First-principles data

PbSb2O6-type strontium metaantimonate, (10$\bar{1}$1) facet, 7.0 Å film / HSE06@PBE / E$_{vac}$ − E$_{VBM}$ 8.00 eV